Computed values

Cu3SbSe4 [I-42m], Mo substituting for Sb, 1/4 substitution
functional: DFT-r2SCAN
remark: doubtful: the average over energy may be far from the value at the Fermi level itself, and can even change the other way
D(E) averaged from about 0.4 eV below to about 0.4 eV above EF: 0.322 states/eV per atom